DFT results

At the r2SCAN meta-GGA level, Ti substituting for Cu at the Σ5 (210)[001] symmetric tilt grain boundary in fcc Cu (one Ti atom per 0.14 nm² of boundary, pulled along its normal at 0 K with the lateral lattice held, 30-site bicrystal 3.6 Å across at its narrowest with boundaries 12 Å apart, strain counted from the clean bicrystal's length) shows a distance between the Cu-Ti neighbours that the load stretches most (at the highest stress) of 3.92 Å, a radius of the largest void at peak stress, measured to the nearest nucleus of 2.3 Å and a maximum transverse slip between neighbouring atoms at the ideal strength point of 0.9 Å.